{"formula": "Fe2Co2Ni(001) surface", "sg": "C2/m, No. 12", "case": "10.9 Å thick layer", "xc": "GGA-PBE", "nearest-neighbor distance averaged over all atoms [Å]": 2.456, "slab thickness d between the centres of the outermost atoms [Å]": 9.617, "shortest interatomic distance [Å]": 2.447}
{"formula": "In3GaAs4", "sg": "R3m, No. 160", "case": "zinc atom occupying an indium lattice site (Zn_In) (site 3 of 3), 8.33% Zn-doped", "xc": "r²SCAN", "cell length a [Å]": 4.211, "unit-cell edge length c [Å]": 41.58, "⟨d_NN⟩ (dopant site, 4-fold coordination) [Å]": 2.470, "ΔV/V (per-atom volumes) [%]": -1.760}
{"formula": "ScBSe3", "sg": "I-4m2, No. 119", "xc": "PET-MAD-S 1.6 (machine-learned potential)", "bulk modulus B [GPa]": 79}
{"formula": "GaInN2(10-10) surface", "sg": "R-3m, No. 166", "case": "3.6 Å thick layer", "xc": "GGA-PBE", "E_vac − E_F [eV]": 5.3}
{"formula": "Au4Ag(001) surface", "sg": "C2/m, No. 12", "case": "18.4 Å thick layer", "xc": "PBE+D3", "E_vac − E_F [eV]": 4.9}
{"formula": "3R-calcium disilicide(11-20) surface", "sg": "R-3m, No. 166", "case": "7.6 Å thick layer", "xc": "GGA-PBEsol", "E_vac − E_F [eV]": 3.5}
{"formula": "GST124 (GeSb2Te4)", "sg": "R3m, No. 160", "xc": "HSE03", "computed E_g^dir [eV]": 0.367}
{"formula": "copper (Cu)", "case": "(110) facet, 8.8 Å thick layer", "xc": "LDA", "electronic density of states near the Fermi level (within about 0.2 eV) [states/eV per atom]": 0.292}
{"formula": "TiSnSe4", "sg": "P2/m, No. 10", "case": "two-dimensional structure, thickness 1 layer", "xc": "GGA-PBEsol", "E_vac − E_F [eV]": 5.7}
{"formula": "In3NAs2", "sg": "P3m1, No. 156", "case": "sulfur atom occupying an arsenic lattice site (S_As) (site 2 of 2), 25% S-doped", "xc": "GGA-PBEsol", "electronic density of states near the Fermi level (within about 0.4 eV) [states/eV per atom]": 0.217}
{"formula": "Li3SbO4", "sg": "I4/mmm", "case": "(100) surface, 8.3 Å film", "xc": "GGA-PBEsol", "valence band maximum below the vacuum level [eV]": 6.0}
{"formula": "Al4P2AsSb", "sg": "Pmm2, No. 25", "xc": "GGA-PBE", "m_h* (harmonic average over directions) [mₑ]": 0.374, "isotropic shear modulus μ (Hill approximation) [GPa]": 39.62, "Hill-averaged Young's modulus [GPa]": 99.63, "highest Γ-point phonon frequency of the simulation cell [cm-1]": 387.6, "Poisson's ratio from the Hill-averaged bulk and shear moduli": 0.257, "H_V (empirical estimate) [GPa]": 5.982}
{"formula": "Hf6FeGa2", "sg": "P-62m, No. 189", "case": "neutral gallium vacancy (V_Ga), 27-atom cell, μ_i = μ_i(pure element)", "xc": "MACE-MPA-0 (machine-learned potential)", "ΔE_f [eV]": 2.7}
{"formula": "Mg2Zn3O5", "sg": "R3m, No. 160", "xc": "GGA-PBE", "C13 [GPa]": 75.47, "C33 [GPa]": 215.8, "C44 [GPa]": 37.04}
{"formula": "TiSi", "sg": "P63/mmc", "xc": "r²SCAN", "remark": "doubtful", "electronic density of states near the Fermi level (within about 0.2 eV) [states/eV per atom]": 0.340}
{"formula": "MnCo", "sg": "P-6m2", "case": "(11-20) surface, 4.9 Å film", "xc": "r²SCAN", "remark": "doubtful", "electronic density of states near the Fermi level (within about 0.2 eV) [states/eV per atom]": 1.798}